crystal & symmetry & system & functional & calculated electronic band gap [eV] \\
\hline
MgPd2Cu & - & (110) film, about 11 Å thick, with Al for the outermost Cu & vdW-DF & 0.00 \\
TaNiCu & P-6m2 & - & r²SCAN & 0.00 \\
Au3Cu2In & #65 & - & HSE & 0.00 \\
(010) SrCu2In5 surface & #12 & 7.8-Å-thick slab & r²SCAN & 0.00 \\